DFT results

Compound & System & Functional & Remark & Change in apparent activation energy relative to the clean surface, both measured from the gas phase [eV] \\
\hline
decomposition of AlH3(N(CH3)3)* into AlH2(N(CH3)3)* and H* on Ru(0001) with a preadsorbed O layer of 9.8 nm⁻² & 1.02 nm² cell & RPBE//rev-vdW-DF2 & the layer rearranges into a higher form than its reference, and a lower one may exist & 1.15 \\
reaction Rh(MeCp)(chd)* + O* → Rh(cyclo[C(CH2)CHCHCHCH])(chd)* + OH* on Rh(111) precovered with 7.6 O per nm² & 1.57 nm² cell, chd: 1,3-cyclohexadiene & rev-vdW-DF2 & this method missed its lab check on clean surfaces' barriers; the layer has a lower arrangement that the search missed; the layer rearranges into a higher form than its reference, and a lower one may exist; the search may have missed a lower arrangement of the layer; it binds differently on the clean surface; the clean surface's cell may differ in width & 1.06 \\
the reaction H2O2* → OOH* + H* on Mo(110) precovered with 8.9 Cl per nm² & 1.12 nm² cell & optB88-vdW//rev-vdW-DF2 & the same calculation in rev-vdW-DF2 missed its lab check on clean surfaces' barriers; only an estimate, as no saddle converged; a reactant or product has no intact minimum; the clean surface's value is doubtful & 1.65 \\